{"compound": "bcc Fe", "space_group": "Im-3m", "system": "P on Fe's site", "method": "GGA-PBEsol", "remark": "the same calculation in RPBE missed its lab check", "Ω_rel [Å3]": -1.2, "formation energy sensitivity to equibiaxial tensile strain in the (110) plane, ∂E_form/∂ε [meV/%]": 20, "strain coefficient of the formation energy for uniaxial stress along [100], tension positive [meV/%]": 5}